{"formula": "added argon atom in amorphous Ti₃₇Al₂₇C₃₆", "case": "in one cell, at the highest saddle of the easiest endless path, with nearby atoms Al 2.55, Al 2.60, Al 2.65, Al 2.85, Al 3.07, Al 3.11, Al 3.22, Ti 3.45, Ti 3.56 Å away", "xc": "r2SCAN", "remark": "a learned potential made the glass", "Bader charge QB of argon [e]": -0.30, "rough estimate of the partial volume of argon [Å³]": 34.8, "Δr_max over all host atoms (found for Al) [Å]": 2.10}